Computed values

compound & space group & system & functional & cohesive energy [eV per atom] \\
\hline
AgAsSe$_2$ & R-3m & - & r²SCAN & 2.78 \\
orthorhombic PdS2 & Pbca & - & r2SCAN+rVV10 & 3.88 \\
NiCO3 & R-3c & on the r2SCAN+U structure & RPA & 5.13 \\
Ba$_2$GdInSe$_5$ & Cmc2$_1$ & - & r2SCAN+rVV10 & 4.69 \\
La$_4$FeSb$_2$S$_{10}$ & Pbcm & - & r²SCAN & 4.88 \\
jeppeite (K$_2$Ti$_6$O$_{13}$) & - & - & r²SCAN & 6.38 \\
Li2WO4 & R-3 & - & r2SCAN+rVV10 & 5.71 \\
Gd2O3 & Ia-3 & - & r2SCAN+rVV10 & 7.20 \\
orthorhombic CrB & - & - & r²SCAN & 5.26 \\
Pb$_3$Bi(PO$_4$)$_3$ & Cc & - & r²SCAN & 4.95 \\
CoGa$_3$ & P4$_2$/mnm & - & r²SCAN & 3.49 \\
BiTaO$_4$ & Pnna & - & r2SCAN+rVV10 & 6.19 \\